HISS gives In-site Cu complexed with added H near the boundary between amorphous Al2O3 and the (001) face of bixbyite In2O3 (in the bixbyite In2O3 region, d = 3.7 Å from interface 1) (remark: one site in one model; one charge is only metastable; the same calculation in HSE06 missed its lab check) a transition level above valence band of bixbyite In2O3 (0/-1) of 3.95 eV.